First-principles data

When Co-site Ni (Ni_{Co}) in Co2Ta9S6 in P-62m, #189 (substituted fraction x = 1/4) is calculated with OFR2 (remark: doubtful: it includes the strain energy of another functional's geometry), the substitution energy is -0.02 eV.
We ran PBEsol on a neutral Si vacancy (next to 3 Rh, 1 Si and 5 Y) in Y2RhSi2 in C2/m (30-atom cell, from the pure elements) and found that its ΔEf is 2.80 eV.
We ran r2SCAN+rVV10 on a (0001) slab of AgPd2Sc4 in R-3m, #166 (22.2 Å slab) and found that its work function Φ is 2.82 eV.
When a neutral vacancy on the Cu sublattice (V_{Cu}) (12-fold site) in CuAg2 in P-3m1, #164 (cell size N_atoms = 36) is calculated with SOGGA, the electronic density of states near the Fermi level (within about 0.4 eV) is 0.288 states/eV per atom.
We ran PBEsol on SnGa2Pt7 in I4/mmm, #139 and found that its atomic volume is 16.1 Å³ per atom.
When the (100) surface of Ag2GaBO4 in I-4 (12.1 Å film) is calculated with HSE03, the ionization energy is 5.91 eV.
When I substituting for Te (next to 3 Cu and 2 Ti) in a sheet of Cu2TiTe3 (16.7% I) is calculated with HSE06 (remark: doubtful), the work function Φ is 3.96 eV.
When a neutral Mg interstitial (Mg_{i}) in Sn3Rh2RuMg3 in P-62m, #189 (cell size N_atoms = 27) is calculated with rVV10, the electronic density of states near the Fermi level (within about 0.4 eV) is 0.447 states/eV per atom.
When a (100) slab of La2NBi in P4/nmm, #129 (11.9 Å slab) is calculated with r2SCAN+SOC (remark: doubtful: it includes the strain energy of another functional's geometry), the E_surf is 0.88 J m⁻².
When HgCd3S4 in Amm2, #38 is calculated with WC, the E_form is -0.63 eV atom⁻¹.
When a (101) slab of AlNiHf4 in P4/mcc, #124 (4.1 Å slab) is calculated with HSE06, the calculated band gap Eg is 0.00 eV.
When S-site Sb (Sb_{S}) (next to 1 Pt and 2 Zr) in Pt2ZrS2Se4 in Cm, #8 (x_Sb = 12.5%) is calculated with HSE06+D3(BJ), the calculated energy gap between occupied and unoccupied states is 0.094 eV, the net spin magnetisation per cell is 1 μ_B and the highest spin magnetic moment among all atomic sites is 0.250 μ_B.
When PtCoRh2La6 in R3, #146 is calculated with PBEsol, the electronic density of states near the Fermi level (within about 0.4 eV) is 0.751 states/eV per atom.
When a (11-20) slab of SnAlS2 in R-3m, #166 (8.6 Å slab) is calculated with PBEsol, the work function Φ is 5.23 eV.
We ran optB88-vdW on S-site P (P_{S}) (site 2 of 3) in VMoS3Se in Pmm2, #25 (substituted fraction x = 1/12) and found that its electronic density of states near the Fermi level (within about 0.4 eV) is 0.450 states/eV per atom.
We ran r2SCAN on a (010) slab of Al2Ca3Ge4 in C2/m, #12 (4.1 Å slab) and found that its work function Φ is 3.57 eV.